DFT results

Formula & Space group & Theory & Thermal pressure at 300 K (a) [MPa/K] & Thermal pressure at 300 K (b) [MPa/K] & Thermal pressure at 300 K (c) [MPa/K] \\
\hline
TaFeB & P6̄2m & r2SCAN meta-GGA & 4.5 & 4.5 & 4.7 \\